Simulation summary

With PET-OMAD-S (machine-learned potential), we obtain for CaZnSi in Imma (remark: without LO-TO splitting) a highest-frequency Γ mode without LO–TO splitting of 262 cm-1.